Relaxed structures from a DFT study of the reaction O-InMe(dmp)* + H2O → O-In(OH)(dmp)* + CH4 (co-reactant's ligand exchange; following O-H* + InMe2(dmp) → O-InMe(dmp)* + CH4; the grafted In is bonded to one O of the surface; dmp = 3-dimethylaminopropyl) on α-cristobalite SiO2(101) with 4.9 single silanols per nm²

They can include metastable forms, forms that only their symmetry keeps from distorting, and reference structures, such as a clean host or a free molecule. Many lattices were held, and may come from another functional. Learned potentials proposed many of the starting structures, and made any amorphous part.

A slab (5 C, 28 H, 1 In, 1 N, 65 O and 32 Si atoms), relaxed in r2SCAN+rVV10 with the first 40 atoms held:
132
Lattice="12.8567 0 0 -2.0524 12.6918 0 0 0 25" pbc="T T F"
H 7.08 2.814 6
H 3.353 5.987 6
H -0.375 9.16 6
H 8.755 12.333 6
H 1.73 0.184 6.474
H 10.859 3.357 6.474
H 7.132 6.53 6.474
H 3.405 9.703 6.474
O 5.86 1.102 7.332
O 2.133 4.275 7.332
O 11.262 7.448 7.332
O 7.535 10.621 7.332
Si 6.589 2.542 7.355
Si 2.862 5.715 7.355
Si -0.866 8.888 7.355
Si 8.264 12.061 7.355
Si 2.254 0.294 7.843
O 9.266 0.518 7.774
Si 11.383 3.467 7.843
O 5.539 3.691 7.774
Si 7.656 6.64 7.843
O 1.812 6.864 7.774
Si 3.929 9.813 7.843
O 10.942 10.037 7.774
O 0 2.816 7.898
O 9.129 5.989 7.898
O 5.402 9.162 7.898
O 1.675 12.335 7.898
Si 5.232 0.017 8.345
O 2.383 1.84 8.29
Si 1.505 3.19 8.345
O 11.512 5.013 8.29
Si 10.634 6.363 8.345
O 7.785 8.186 8.29
Si 6.907 9.536 8.345
O 4.058 11.358 8.29
O 7.806 2.577 8.414
O 4.078 5.75 8.414
O 0.351 8.923 8.414
O 9.48 12.096 8.414
Si 10.776 11.237 8.849
Si 9.109 1.72 8.854
O 10.408 2.679 8.867
Si 5.378 4.893 8.855
O 6.681 5.849 8.866
Si 1.651 8.066 8.854
O 2.956 9.019 8.866
O -0.776 12.19 8.868
O 5.234 0.666 9.827
O 1.522 3.837 9.819
O 10.663 7.006 9.824
O 6.941 10.175 9.826
O 1.463 7.482 10.349
O 10.526 10.649 10.331
O 8.951 1.145 10.361
O 5.191 4.33 10.359
O 0.085 2.161 11.248
O 9.195 5.338 11.223
O 5.472 8.51 11.232
O 1.733 11.689 11.217
Si 4.556 0.416 11.276
Si 0.859 3.587 11.261
Si 9.983 6.754 11.257
Si 6.269 9.92 11.261
O -0.171 4.793 11.587
O 8.958 7.957 11.591
O 5.252 11.131 11.595
O 3.566 1.635 11.651
Si 11.064 10.837 11.847
Si 9.42 1.365 11.899
Si 5.655 4.536 11.899
Si 1.925 7.719 11.885
O -0.331 10.188 11.994
O 3.396 7.101 12.149
O 10.887 0.769 12.2
O 7.132 3.933 12.152
O -1.665 12.4 12.229
O 9.508 2.932 12.279
O 5.775 6.104 12.285
O 2.05 9.278 12.254
O 5.751 0.428 12.384
Si 12.456 1.106 12.39
O 2.016 3.632 12.382
Si 8.678 4.312 12.373
O 11.131 6.77 12.398
Si 4.941 7.482 12.376
O 7.42 9.942 12.402
Si 1.186 10.656 12.365
Si -0.391 5.916 12.735
Si 8.747 9.077 12.744
Si 5.026 12.276 12.709
O 8.349 0.574 12.829
Si 3.325 2.765 12.801
O 0.871 6.923 12.83
O 10.021 10.068 12.832
O 4.614 3.754 12.852
O 8.918 5.016 13.829
O 5.175 8.197 13.832
O 1.302 11.328 13.786
O -0.096 1.754 13.856
H 0.846 1.792 14.101
H 9.833 4.976 14.148
O 2.941 2.139 14.23
O -0.732 5.193 14.159
H 6.083 8.139 14.164
O 8.414 8.345 14.164
H 5.066 10.632 14.235
O 4.735 11.54 14.161
H -0.306 4.345 14.332
H 8.73 7.438 14.265
H 3.634 1.624 14.766
H -0.736 10.779 15.234
In 2.512 11.483 15.416
H 5.545 1.193 15.506
O 4.662 0.83 15.621
H -0.775 12.485 15.689
H 3.105 8.897 15.844
C -0.703 11.467 16.078
H 0.418 9.261 16.464
C 3.149 9.747 16.532
H -1.556 11.275 16.745
N 0.569 11.307 16.797
H 4.179 9.835 16.883
C 0.721 9.92 17.286
H 2.621 0.595 17.48
C 2.159 9.586 17.687
C 0.647 12.28 17.892
H 2.159 8.556 18.066
H 0.027 9.746 18.123
H 1.606 12.202 18.406
H 2.459 10.215 18.532
H -0.163 12.115 18.619

A slab (5 C, 28 H, 1 In, 1 N, 65 O and 32 Si atoms), relaxed in r2SCAN+rVV10 with the first 40 atoms held:
132
Lattice="12.8567 0 0 -2.0524 12.6918 0 0 0 25" pbc="T T F"
H 7.08 2.814 6
H 3.353 5.987 6
H -0.375 9.16 6
H 8.755 12.333 6
H 1.73 0.184 6.474
H 10.859 3.357 6.474
H 7.132 6.53 6.474
H 3.405 9.703 6.474
O 5.86 1.102 7.332
O 2.133 4.275 7.332
O 11.262 7.448 7.332
O 7.535 10.621 7.332
Si 6.589 2.542 7.355
Si 2.862 5.715 7.355
Si -0.866 8.888 7.355
Si 8.264 12.061 7.355
Si 2.254 0.294 7.843
O 9.266 0.518 7.774
Si 11.383 3.467 7.843
O 5.539 3.691 7.774
Si 7.656 6.64 7.843
O 1.812 6.864 7.774
Si 3.929 9.813 7.843
O 10.942 10.037 7.774
O 0 2.816 7.898
O 9.129 5.989 7.898
O 5.402 9.162 7.898
O 1.675 12.335 7.898
Si 5.232 0.017 8.345
O 2.383 1.84 8.29
Si 1.505 3.19 8.345
O 11.512 5.013 8.29
Si 10.634 6.363 8.345
O 7.785 8.186 8.29
Si 6.907 9.536 8.345
O 4.058 11.358 8.29
O 7.806 2.577 8.414
O 4.078 5.75 8.414
O 0.351 8.923 8.414
O 9.48 12.096 8.414
Si 10.772 11.238 8.848
Si 9.108 1.721 8.852
O 10.409 2.679 8.863
Si 5.377 4.89 8.853
O 6.679 5.848 8.867
Si 1.651 8.068 8.853
O 2.958 9.017 8.869
O -0.773 12.185 8.869
O 5.304 0.64 9.828
O 1.545 3.825 9.828
O 10.685 7.006 9.822
O 6.887 10.158 9.84
O 5.177 4.3 10.345
O 10.486 10.671 10.333
O 8.946 1.156 10.353
O 1.455 7.511 10.362
O 0.129 2.103 11.218
O 9.192 5.332 11.185
Si 9.998 6.735 11.249
O 1.801 11.639 11.204
Si 4.643 0.362 11.27
Si 0.891 3.532 11.266
O 5.495 8.52 11.349
Si 6.276 9.946 11.321
O 3.597 1.567 11.557
O -0.146 4.722 11.616
O 8.985 7.939 11.591
O 5.28 11.147 11.716
Si 11.057 10.824 11.837
Si 9.419 1.382 11.887
Si 5.659 4.49 11.88
Si 1.913 7.694 11.902
O -0.324 10.188 11.882
O 10.888 0.759 12.148
O 7.144 3.9 12.107
O 3.388 7.091 12.15
O 9.559 2.955 12.254
Si 8.683 4.305 12.339
O 5.755 6.055 12.264
Si 1.162 10.664 12.334
O -1.666 12.375 12.276
O 5.758 0.39 12.432
Si 12.445 1.084 12.368
O 2.048 3.541 12.4
O 11.148 6.712 12.391
Si 4.939 7.437 12.416
O 1.988 9.241 12.376
O 7.488 9.947 12.396
Si 3.373 2.662 12.725
Si -0.385 5.854 12.748
O 8.353 0.653 12.833
O 4.628 3.68 12.832
O 0.875 6.866 12.837
Si 8.779 9.051 12.752
O 10.078 10.017 12.849
Si 5.067 12.292 12.868
O -0.143 1.784 13.824
O 8.885 5.04 13.789
O 1.222 11.328 13.786
O 5.112 8.007 13.938
H 3.323 0.936 14.118
H 0.789 1.788 14.094
O 3.05 1.869 14.118
H 9.78 4.977 14.153
O -0.703 5.132 14.177
H 8.662 7.352 14.194
H 6.016 8.214 14.216
O 8.466 8.299 14.165
H -0.428 4.209 14.257
O 5.006 11.737 14.357
H 4.369 11.058 14.718
H -0.886 8.72 14.761
H 3.975 9.119 15.067
In 1.524 9.793 15.193
O 3.523 9.885 15.457
H 0.051 7.483 15.611
C -0.192 8.545 15.59
H 2.235 0.039 15.845
H -1.218 11.043 16.261
H 3.844 0.143 16.586
C 0.762 12.507 16.74
C -0.766 9.045 16.916
H 11.028 8.785 17.004
N 0.736 11.057 16.98
C -0.662 10.563 17.074
H 2.388 0.361 17.593
H -0.265 8.551 17.755
H -1.103 10.898 18.024
H 2.546 11.063 18.043
C 1.516 10.731 18.183
H 1.524 9.653 18.349
H 1.087 11.223 19.067
